r²SCAN+rVV10 run on Zn3AuRhIrZr3 [No. 143], In at the Ir position (In_{Ir}), 1 in 6 finished: near-Fermi-level density of states (DOS, window half-width ≈ 0.4 eV) = 0.563 states/eV per atom
PET-OMat-S (machine-learned potential) run on intermetallic Ti3Ir [No. 71], (010) slab, 8.8 Å film finished: surface formation energy = 1.96 J/m2